- NiLaGe (P4/nmm), (001) slab, NSP calculation: r2SCAN meta-GGA surface energy per unit area 0.44 J/m2
- Sr3GeI2 (C2/m), (131) slab: r2SCAN meta-GGA surface energy per unit area 0.36 J/m2
- Ga5Os2Si (Cmm2), (201) slab: r2SCAN meta-GGA surface energy per unit area 1.28 J/m2
- Hf3ScKCN4 (R3m), (0001) slab: r2SCAN meta-GGA surface energy per unit area 0.80 J/m2